[r²SCAN] WMnFe (space group Imma): states at the Fermi level = 0.87 per eV per atom
[r²SCAN] orthorhombic Zr2CuZn3 (space group Pmm2): electrons per atom (filled shells, Zr 4d) = 3.5, band centre from the Fermi level (filled shells, Zr 4d) = -1.84 eV, electrons per atom (filled shells, Cu 3d) = 9.7, band centre from the Fermi level (filled shells, Cu 3d) = -3.26 eV, electrons per atom (filled shells, Zn 3d) = 9.9, band centre from the Fermi level (filled shells, Zn 3d) = -7.22 eV
[r2SCAN+rVV10] tetragonal Ba2Ca2Sb2F (space group I4/mmm): log moment slope with log volume = 1.00, hydrostatic bulk modulus = 39.4 GPa
[r²SCAN] Tm2Ni21B6 (space group Fm-3m) (remark: metallic, and in good metals electrons carry most of the heat): bulk over shear modulus = 2.55, longitudinal sound speed = 6.04 km/s, transverse sound speed = 3.06 km/s, mean sound speed = 3.43 km/s, Debye temperature = 473 K, minimum lattice thermal conductivity = 1.4 W/(m K)
[r²SCAN] FeRh2Zn (space group Fm-3m): interband ε2 (3 eV) = 18, interband ε2 (5 eV) = 6.0
[r²SCAN] hexagonal Th5Sn4 (space group P63/mcm): electrons per atom (filled shells, Sn 5p) = 2.7, band centre from the Fermi level (filled shells, Sn 5p) = -1.92 eV
[r²SCAN] triclinic La3GdN4 (space group P1): formation energy = -1.57 eV/atom
[r²SCAN] cubic CoBe4Ga (space group F-43m): volume = 8.8 Å³/atom